DFT results

2H-MoS2, rhodium-for-molybdenum substitution / r2SCAN+rVV10 with HSE06 band edges (remark: less sure for a partly filled d or f shell; a charge may not be stable; a lower state may be missing) / trap level Et − Ev (-/2-): 1.42 eV / trap depth Ec − Et (-/2-): 0.06 eV
wurtzite GaN (P63mc), Co on Ga's site, net spin 5 μB at charge +1 and 4 μB at charge 0 / DD-r2SCAN / trap level Et − Ev (+/0): 0.36 eV / trap depth Ec − Et (+/0): 3.33 eV